Crystal  Symmetry  System  Functional  Result
ilmenite-type MgGeO3  R-3  -  a fit to the RPA's screening (on r²SCAN's bands)  inverse range of the screening 1.49 Å⁻¹
AuS  No. 12  temperature: 600, bands: hse06, carriers: holes, doping: 19  strained cells' levels (r²SCAN, without spin-orbit coupling)  holes' deformation potential 2.4 eV
ZrHf2O6  No. 87  -  r²SCAN0, of the electrons alone, at long wavelengths  refractive index 1.795; birefringence 0.167
GaPt2(111) slab  No. 225  -  r²SCAN  surface energy 1.55 J/m2
ZrPo3  No. 11  -  r²SCAN+rVV10  bulk modulus 35 GPa
Mg13GeO12  P63/mmc  -  r²SCAN  formation energy -2.73 eV/atom
Bi2Si2O7  No. 14  -  r²SCAN  formation energy -2.25 eV/atom
Ba2BiCdO6  R-3  -  r²SCAN  volume 15.5 Å³/atom
Al2Ga4Sb5As  No. 156  -  r²SCAN+rVV10  density 5.10 g/cm³; energy above competing phases 31 meV/atom; cohesive energy 3.30 eV/atom
chalcopyrite GaCuTe2  No. 122  -  AMSET without the carriers' screening of phonons (r²SCAN's bands fitted to HSE06's, with spin-orbit coupling)  share of polar phonons in the pure crystal's scattering of holes at 600 K 88 %; ratio of the best axis's peak power factor with holes at 600 K by AMSET to the worst axis's at that doping 1.1; peak power factor with holes at 600 K by AMSET along the best axis 30.6 μW/(cm K²); conductivity with 10¹⁹ holes per cm³ at 600 K by AMSET 132 S/cm; mobility with 10¹⁹ holes per cm³ at 600 K by AMSET 83 cm²/(V s)
Al3Ga9Sc7Sm9La3SbO48  No. 146  -  r²SCAN  density 5.98 g/cm³
orthorhombic NiYO3 perovskite  -  double counting: following, bands: r2scan, kelvin: 600, wavelength: 5000  r²SCAN+DMFT at 600 K with no U on the anions  paramagnet's gap in DMFT's optics 0.0 eV; reflectance at 5000 nm by DMFT 83 %; absorption coefficient at 5000 nm by DMFT 20.5 per μm; weight of the conductivity under 0.5 eV by DMFT, as a share of the bands' 63 %; solar absorptance of a flat surface by DMFT 70 %; daylight transmittance of a metal's 10 nm film by DMFT 59 %